gaseous Mn(OH)(CO)3, name: tricarbonyl(hydroxo)manganese
functional: ωB97X-D3(BJ)
Mn-O distance (center to ligand): 1.737 Å
shortest Mn-C distance (center to ligand): 1.793 Å
longest Mn-C distance (center to ligand): 1.806 Å
C-Mn-C angle: 90 degrees
smallest C-Mn-O angle: 117 degrees
largest C-Mn-O angle: 130 degrees

gaseous MnO2Cl, name: chlorodioxomanganese
functional: ωB97X-D3(BJ)
remark: a ground state's spin is unsure
Mn-O distance (center to ligand): 1.540 Å
Mn-Cl distance: 2.114 Å
Cl-Mn-O angle: 118 degrees
O-Mn-O angle: 124 degrees

gaseous Mn(OH)⁻, sextet, anion of: hydroxomanganese
functional: ωB97X-D3(BJ)
Mn-O distance: 1.934 Å